Simulation summary

PBEsol on rescaled r²SCAN geometries predicts that the B-O pair (interstitial B and interstitial O) in aluminum [Fm-3m] (108-site cell, pair separation 4.42 Å, no common host neighbours, B with 6 and O with 4 Al neighbours) (remark: not checked against measurements; takes r2SCAN's k-mesh correction, which is too large for this functional) has an E_bind (> 0 attractive, < 0 repulsive) of -0.022 eV.

rev-vdW-DF2 on r²SCAN+rVV10 geometries gives one Ru atom on substrate-free monolayer 1H-MoSe2 with a Mo-centred vacancy complex that includes all six Se neighbours, three from each face (remark: the same calculation in r2SCAN+rVV10 missed its lab check; includes a lasting relaxation of the sheet; the empty opening is metastable; a lower state that displaces an atom of the sheet isn't counted) an adsorption energy at the most stable site, relative to the isolated atom (positive = bound) of 7.26 eV and an energy at the most stable site relative to an adatom on the pristine sheet of -4.46 eV.

rev-vdW-DF2 on r²SCAN+rVV10 geometries gives Y adatom on free-standing 1H-MoS2 monolayer with a θ = 21.8° 5-7 tilt GB featuring Mo-Mo bonds (remark: the same calculation in r2SCAN+rVV10 missed its lab check) an adsorption energy at the most stable site, relative to the isolated atom (positive = bound) of 6.25 eV, a transition-state energy for penetration relative to the free atom of -2.14 eV, an energy at the most stable site relative to an adatom on the pristine sheet of -3.71 eV and an energy of the penetration transition state referenced to the adatom on the pristine sheet of 0.39 eV.

r²SCAN+rVV10 gives a single Cr atom adsorbed on a free-standing 1H-MoS2 monolayer containing one substitutional Nb at one Mo site (remark: this method missed its lab check) an adsorption energy at the most stable site, relative to the isolated atom (positive = bound) of 3.04 eV, a transition-state energy for penetration relative to the free atom of 1.18 eV, an energy at the most stable site relative to bulk Cr of 0.71 eV, a ΔE_TS for passing through the sheet (ref. bulk Cr) of 4.93 eV, an energy at the most stable site relative to an adatom on the pristine sheet of -1.67 eV and an energy of the penetration transition state referenced to the adatom on the pristine sheet of 2.55 eV.

rev-vdW-DF2 on r²SCAN+rVV10 geometries gives a single Al adatom on free-standing pristine graphene under 4% biaxial tensile strain (remark: the same calculation in r2SCAN+rVV10 missed its lab check) an adsorption energy at the most stable site, relative to the isolated atom (positive = bound) of 1.45 eV and a transition-state energy for penetration relative to the free atom of 6.02 eV.

rev-vdW-DF2 on r²SCAN+rVV10 geometries predicts that single K atom on freestanding 1H-phase MoS2 monolayer with two S vacancies on opposite faces at nearest sites (remark: the same calculation in r2SCAN+rVV10 missed its lab check) has an adsorption energy at the most stable site, relative to the isolated atom (positive = bound) of 2.60 eV, a transition-state energy for penetration relative to the free atom of 4.99 eV, an energy at the most stable site relative to an adatom on the pristine sheet of -0.98 eV and an energy of the penetration transition state referenced to the adatom on the pristine sheet of 6.60 eV.

r²SCAN+rVV10 predicts that one cobalt atom on an unsupported 1T-PtSe2 monolayer with two selenium vacancies, one on each side, at the closest possible distance (remark: this method missed its lab check) has an adsorption energy at the most stable site, relative to the isolated atom (positive = bound) of 4.57 eV, a transition-state energy for penetration relative to the free atom of -3.71 eV, an energy at the most stable site relative to bulk Co of 0.32 eV, a ΔE_TS for passing through the sheet (ref. bulk Co) of 1.18 eV, an energy at the most stable site relative to an adatom on the pristine sheet of -2.26 eV and an energy of the penetration transition state referenced to the adatom on the pristine sheet of -1.40 eV.

RPBE-D3(0) on r²SCAN+rVV10 geometries gives a free-standing 1H-WS2 monolayer with one top-face S monovacancy and a single Br atom on the sheet (remark: barely checked against measurements) an adsorption energy at the most favorable site (isolated-atom reference, positive if exothermic) of 1.97 eV and an energy relative to ½ Br2 (at its deepest site) of -0.86 eV.

r²SCAN+rVV10 gives Ir adatom on free-standing DV-graphene with 4 rim C atoms exchanged for N (remark: this method missed its lab check) an adsorption energy at the most stable site, relative to the isolated atom (positive = bound) of 8.57 eV, an energy at the most stable site relative to bulk Ir of -0.99 eV and an energy at the most stable site relative to an adatom on the pristine sheet of -7.38 eV.

RPBE on r²SCAN+rVV10 geometries predicts that one Pt atom on free-standing monolayer 1H-MoTe2 with O in place of one Te of the upper face (remark: the same calculation in r2SCAN+rVV10 missed its lab check) has an adsorption energy at the most stable site, relative to the isolated atom (positive = bound) of 2.55 eV, a transition-state energy for penetration relative to the free atom of -1.92 eV, an energy at the most stable site relative to an adatom on the pristine sheet of 0.08 eV and an energy of the penetration transition state referenced to the adatom on the pristine sheet of 0.72 eV.

r²SCAN+rVV10 gives one molybdenum atom on an unsupported 1T-PtSe2 monolayer with two selenium vacancies, one on each side, at the closest possible distance (remark: this method missed its lab check; a lower state that displaces an atom of the sheet isn't counted) an adsorption energy at the most stable site, relative to the isolated atom (positive = bound) of 4.52 eV, an energy at the most stable site relative to bulk Mo of 1.47 eV and an energy at the most stable site relative to an adatom on the pristine sheet of -2.91 eV.

r2SCAN predicts that the Ta-B pair (Ta on Cu's site and interstitial B) in copper [Fm-3m] (108-atom host supercell) (remark: not checked against measurements; the lone B has another site of nearly the same energy) has a binding energy of the lowest-energy configuration found (positive = attractive) of 0.445 eV.